{"formula": "Sb4Se3SI4", "sg": "Pm", "case": "+1% uniaxial strain along [100]", "xc": "PBE+D3(BJ)", "unit-cell parameter a [angstrom]": 8.673, "cell parameter along the b axis [angstrom]": 4.092, "cell parameter along the c axis [angstrom]": 10.29, "density ρ [g/cm3]": 5.747, "mean NN distance [angstrom]": 2.790, "min. Se–1NN distance [angstrom]": 2.640}